r2SCAN+rVV10 predicts that Hg2MgSe2S (Cmc2_1, No. 36) has a density of 6.38 g cm⁻³, an energy above the convex hull of competing phases of 85 meV/atom and a cohesive energy of 2.61 eV/atom. As measured, SmBa2SbO6 (Fm-3m) has a density of 6.901 g/cm³. DFT-HSE06 gives double perovskite SmBa2SbO6 a density of 6.90 g cm⁻³ and an energy above the convex hull of competing phases of -75 meV/atom. r2SCAN+D4 predicts that perfluoropentacene (C22F14) (P2_1/c, No. 14) has a density of 2.28 g cm⁻³ and an energy above the convex hull of competing phases of 307 meV/atom. Experiment gives Ga2GeO5 (Pnnm) a density of 4.98 g/cm³. DFT-r2SCAN predicts that Ga2GeO5 (I4_1/amd, No. 141) has a density of 5.23 g cm⁻³, an energy above the convex hull of competing phases of 73 meV/atom and a cohesive energy of 4.84 eV/atom. DFT-r2SCAN predicts that Ho6WO12 (R-3) has a density of 9.03 g cm⁻³ and an energy above the convex hull of competing phases of -15 meV/atom. DFT-r2SCAN gives Ni2Sc6Si (P-62m, No. 189) a density of 3.96 g cm⁻³, an energy above the convex hull of competing phases of 107 meV/atom, a cohesive energy of 4.60 eV/atom and a total DOS at the Fermi energy of 0.90 per eV per atom. r2SCAN+D4 gives ThH2I2 (R-3m) a density of 6.63 g cm⁻³ and an energy above the convex hull of competing phases of 11 meV/atom. r2SCAN+rVV10 gives CuYSb2 (P4/nmm, No. 129) a density of 7.30 g cm⁻³, an energy above the convex hull of competing phases of -6 meV/atom, a cohesive energy of 4.23 eV/atom and a total DOS at the Fermi energy of 0.30 per eV per atom. DFT-r2SCAN gives Mg2RuSi2 (Immm) a density of 4.19 g cm⁻³, an energy above the convex hull of competing phases of 83 meV/atom, a cohesive energy of 4.13 eV/atom and a total DOS at the Fermi energy of 0.33 per eV per atom. DFT-r2SCAN gives NbYSi (P4/nmm, No. 129) a density of 5.57 g cm⁻³, an energy above the convex hull of competing phases of -36 meV/atom, a cohesive energy of 5.79 eV/atom and a total DOS at the Fermi energy of 0.35 per eV per atom. DFT-r2SCAN gives Ni2Gd (Fd-3m, No. 227) a density of 10.00 g cm⁻³, an energy above the convex hull of competing phases of -3 meV/atom, a cohesive energy of 4.78 eV/atom and a total DOS at the Fermi energy of 0.38 per eV per atom. r2SCAN+rVV10 predicts that Ba3SiO5 (I4/mcm, No. 140) has a density of 5.83 g cm⁻³, an energy above the convex hull of competing phases of -9 meV/atom and a cohesive energy of 6.07 eV/atom. DFT-r2SCAN gives Hf2TiN2 (R3m) a density of 11.05 g cm⁻³, a cohesive energy of 6.99 eV/atom and a total DOS at the Fermi energy of 0.276 per eV per atom. DFT-r2SCAN gives Zr2Na5F13 (C2/m, No. 12) a density of 3.42 g cm⁻³, an energy above the convex hull of competing phases of -13 meV/atom and a cohesive energy of 5.00 eV/atom. Experimentally, Pt5Se4 (P21/c) has a density of 12.98 g/cm³ (X-ray density, X-ray diffraction). DFT-r2SCAN gives Pt5Se4 (I4/m, No. 87) a density of 11.51 g cm⁻³, an energy above the convex hull of competing phases of 227 meV/atom, a cohesive energy of 4.43 eV/atom and a total DOS at the Fermi energy of 0.56 per eV per atom. Experimentally, KReO4 (I41/a) has a density of 4.68 g/cm³ (tetragonal). r2SCAN+rVV10 predicts that KReO4 (I41/a) has a density of 4.91 g cm⁻³, an energy above the convex hull of competing phases of -206 meV/atom and a cohesive energy of 5.45 eV/atom. DFT-r2SCAN gives Ni2Se (P4/nmm, No. 129) a density of 8.40 g cm⁻³, an energy above the convex hull of competing phases of 236 meV/atom, a cohesive energy of 3.95 eV/atom and a total DOS at the Fermi energy of 0.85 per eV per atom. r2SCAN+rVV10 gives GaIn3P4 (P-43m, No. 215) a density of 4.07 g cm⁻³, an energy above the convex hull of competing phases of 351 meV/atom and a cohesive energy of 3.19 eV/atom. r2SCAN+D4 gives AsSe2 (C2, No. 5) a density of 4.78 g cm⁻³ and an energy above the convex hull of competing phases of 15 meV/atom. DFT-r2SCAN predicts that Cd10Au4As (R3m, No. 160) has a density of 10.41 g cm⁻³, an energy above the convex hull of competing phases of 104 meV/atom, a cohesive energy of 1.90 eV/atom and a total DOS at the Fermi energy of 0.28 per eV per atom. r2SCAN+rVV10 predicts that Ga2TeSe2 (Cc) has a density of 5.33 g cm⁻³, an energy above the convex hull of competing phases of 30 meV/atom and a cohesive energy of 3.36 eV/atom. DFT-r2SCAN predicts that Cs2Te3 (Cmc2_1, No. 36) has a density of 4.58 g cm⁻³, an energy above the convex hull of competing phases of -25 meV/atom and a cohesive energy of 2.56 eV/atom. r2SCAN+U predicts that NiTeO4 (P2_1/c, No. 14) has a density of 6.29 g cm⁻³ and an energy above the convex hull of competing phases of -55 meV/atom. DFT-r2SCAN predicts that Zr3Si (P4_2/n, No. 86) has a density of 6.06 g cm⁻³, an energy above the convex hull of competing phases of 24 meV/atom, a cohesive energy of 6.03 eV/atom and a total DOS at the Fermi energy of 1.02 per eV per atom.